Simulation summary

Q: What does PET-MAD-S 1.6 (machine-learned potential) give for ordered Mo0.5W0.5Au4 [Cmmm, No. 65]?
A: The wavenumber of the lowest-lying optical phonon at the Brillouin zone centre (negative if imaginary) is -36.95 1/cm.

Q: What does PET-OMat-S (machine-learned potential) give for AgLi2PS4 [I-42m, No. 121] (+6.75% shear strain between [100] and [001])?
A: The wavenumber of the lowest-lying optical phonon at the Brillouin zone centre (negative if imaginary) is 53.72 1/cm.

Q: What does r²SCAN give for Ti2Pt2InSb [I-42d]?
A: The average volume per atom is 19.8 Å³/atom.

Task: estimate the GGA-PBEsol result for TiSnGe2O8 [Imm2, No. 44].
Answer: wavenumber of the lowest-lying optical phonon at the Brillouin zone centre (negative if imaginary) 74.19 1/cm, average high-frequency dielectric constant 5.303 and zero-frequency electronic refractive index (directional average) 2.303

Task: estimate the r²SCAN result for the Au-Ga-Sn compound AuGaSn [F-43m, No. 216].
Answer: elastic tensor component C44 13.20 GPa, Poisson's ratio (Hill) 0.422, longitudinal sound speed in the polycrystalline material 3.156 km/s, speed of sound (shear waves, polycrystal) 1.161 km/s and θ_D^el 139.8 K

Q: What does r2SCAN+D4 give for InGa2N2As [Imm2, No. 44] (-1.5% biaxial strain in the (001) plane)?
A: The density of states within about 0.2 eV of the Fermi energy is 0.113 states/eV per atom.

Q: What does DD-r2SCANH give for K2Na2OSe [P4mm, No. 99] (-0.8% biaxial strain in the (100) plane)?
A: The theoretical bandgap energy is 4.17 eV.

Task: estimate the HSE06 result for Ti2W2Co2CuPt [Fmmm, No. 69].
Answer: B_0 234 GPa

Task: estimate the r2SCAN+D3(BJ) result for the Rb-Ca-Mg-Bi compound Rb2CaMgBi2 [P-4m2, No. 115] (remark: doubtful).
Answer: static dielectric constant κ 11.2

Task: estimate the GGA-PBEsol result for the Ti-Ni-Zn compound Ti4NiZn [P4/mmm, No. 123] (remark: without LO-TO splitting).
Answer: top zone-centre optical mode 307 1/cm

Task: estimate the GGA-PBEsol result for Cr2MoVN4 (chromium molybdenum vanadium nitride) [P3m1, No. 156].
Answer: theoretical bandgap energy 0.00 eV

Q: What does B1WC give for CaAgBiO4 (calcium silver bismuth oxide) [I-4, No. 82] (remark: doubtful: it relaxed to a cell whose proportions differ from the given one's by over 8%)?
A: The theoretical bandgap energy is 1.73 eV.

Task: estimate the r²SCAN result for WPtCuZn [F-43m].
Answer: average volume per atom 14.2 Å³/atom

Q: What does LDA give for Co3Al2Ge2 (cobalt aluminum germanide) [Immm, No. 71]?
A: The density of states within about 0.2 eV of the Fermi energy is 0.480 states/eV per atom.

Task: estimate the LDA result for the Mg-La-Y compound Mg4La5Y3 [I4/mmm, No. 139].
Answer: density of states within about 0.4 eV of the Fermi energy 1.175 states/eV per atom

Q: What does HSE06 give for BaTiAs2 [P63/mmc] (+2.4% biaxial strain in the (0001) plane)?
A: The theoretical bandgap energy is 0.00 eV.

Q: What does MACE-MPA-0 (machine-learned potential) give for LaCo2B2 (lanthanum cobalt boride) [I4/mmm, No. 139] (-3% biaxial strain in the (001) plane, other dimensions held)?
A: The wavenumber of the lowest-lying optical phonon at the Brillouin zone centre (negative if imaginary) is 143.3 1/cm.

Q: What does r2SCAN+D3(BJ) give for antifluorite sodium selenide [Fm-3m, No. 225]?
A: The theoretical bandgap energy is 2.69 eV.

Task: estimate the GGA-PBEsol result for the Ba-Sr-Ga compound BaSr5Ga6 [Cm, No. 8].
Answer: polycrystalline shear modulus in the Voigt-Reuss-Hill approximation 15.17 GPa, modulus of elasticity (Hill average) 37.96 GPa, frequency of the highest optical mode at Γ in the computed cell 230.4 1/cm, mixing energy relative to BaGa and SrGa in the R-3m structure 1.721 meV atom⁻¹, Poisson's ratio (Hill) 0.252 and longitudinal sound speed in the polycrystalline material 3.343 km/s

Task: estimate the MACE-MPA-0 (machine-learned potential) result for FeCoSi2 [P4/mmm].
Answer: polycrystalline shear modulus in the Voigt-Reuss-Hill approximation 134.2 GPa, modulus of elasticity (Hill average) 354.8 GPa, elastic tensor component C11 532.9 GPa, elastic tensor component C12 222.3 GPa, elastic tensor component C13 259.6 GPa and elastic tensor component C33 447.9 GPa

Task: estimate the HISS result for InSc2AlSb4 (indium scandium aluminum antimonide) [R3m, No. 160].
Answer: theoretical bandgap energy 1.20 eV

Q: What does r²SCAN give for Ba2LuPO6 [Fm-3m, No. 225]?
A: The static dielectric constant κ is 20.2.

Task: estimate the GGA-PBEsol result for ordered Ti0.5Zr0.5Zn [Fm-3m, No. 225].
Answer: unscreened plasma energy averaged over polarisation directions 1.552 eV, mean ρ_0 × λ over crystal directions 69.51 10⁻¹⁶ Ω m², Poisson's ratio (Hill) 0.318, longitudinal sound speed in the polycrystalline material 5.268 km/s, speed of sound (shear waves, polycrystal) 2.719 km/s and θ_D^el 356.6 K

Task: estimate the PET-MAD-S 1.6 (machine-learned potential) result for the Sc-In-Au-Al compound ScInAuAl [Pmmm, No. 47].
Answer: average volume per atom 18.9 Å³/atom